{"formula": "Y5B", "sg": "R-3m", "xc": "HSE", "calculated band gap [eV]": 0.00}
{"formula": "Cs6OTeS", "sg": "P3m1", "xc": "DD-RSH-CAM", "calculated band gap [eV]": 3.63}